Computed values

gallium monophosphide, Mg atom occupying a Ga lattice site complexed with a Zn atom occupying a Ga lattice site (Mg(Ga)–Zn(Ga)), charge -1, spin 1/2, about Cs symmetry, nucleus: P with 4 Ga at 2.35 to 2.37 Å, 3.73 Å from the atom with the most spin, mean of 2 alike
functional: r²SCAN on HSE06 geometries
remark: probably depends on the cell's size; the isotropic part lacks core polarization
isotropic ³¹P hyperfine coupling a: 14.7 MHz
axial ³¹P hyperfine coupling b (A∥ = a + 2b): 11.7 MHz